DFT results

With DFT-HSE06, we obtain for K2TeCl4I2 in I4/mmm a calculated energy band gap of 2.2 eV.

With DFT-PBEsol, we obtain for ThTlTe2Br in P2_1/m a calculated energy band gap of 1.3 eV.